Computed values

NbO4V (#51) was studied in r2SCAN meta-GGA, where its density of states within about 0.4 eV of the Fermi level equals 0.331 states/eV per atom, its spin polarisation near the Fermi level equals 65.30 % and its largest spin moment on one atom equals 1.147 μB.
Al10MoNb (#148) was studied in GGA-PBEsol, where its density of states within about 0.4 eV of the Fermi level equals 0.226 states/eV per atom.
La substituting for Sr in Sr2TiRuO6 (P4/mmm) (1 in 8) was studied in r2SCAN meta-GGA, where its density of states within about 0.4 eV of the Fermi level equals 0.337 states/eV per atom.
Al2CuNi (#123) was studied in GGA-PBEsol, where its density of states within about 0.4 eV of the Fermi level equals 0.234 states/eV per atom.
Within DFT-LDA, Sb on the Sn site (site 2 of 2) in Ge4Sn (#8) (1 in 6) is found to have a density of states within about 0.4 eV of the Fermi level of 0.135 states/eV per atom.
diamond-cubic germanium was studied in revTPSS, where its density of states within about 0.4 eV of the Fermi level equals 0.037 states/eV per atom.
A neutral N-on-C antisite defect in CN2Nb3 (#38) (30-atom cell) was studied in r2SCAN meta-GGA, where its density of states within about 0.4 eV of the Fermi level equals 0.355 states/eV per atom.
Within GFN1-xTB (tight binding), a neutral S monovacancy (site 2 of 7) in Nb2S7SeW2 (#6) (24-atom cell) is found to have a density of states within about 0.4 eV of the Fermi level of 0.465 states/eV per atom.
Within r2SCAN+rVV10, CuRh (#187) is found to have a density of states within about 0.4 eV of the Fermi level of 1.027 states/eV per atom, a spin polarisation near the Fermi level of -36.40 % and a largest spin moment on one atom of 0.566 μB.
Within DFT-LDA, a neutral C vacancy (4-fold site) in NbSiC2 (P63mc) (32-atom cell) is found to have a density of states within about 0.4 eV of the Fermi level of 0.341 states/eV per atom.
Within DFT-LDA, a neutral Al-on-In antisite defect (next to 4 Al, 4 In and 4 Zr) in Al3In3Zr2 (#115) (32-atom cell) is found to have a density of states within about 0.4 eV of the Fermi level of 0.482 states/eV per atom.
Mo6S8Sn Chevrel phase was studied in GFN1-xTB (tight binding), where its density of states within about 0.4 eV of the Fermi level equals 0.602 states/eV per atom.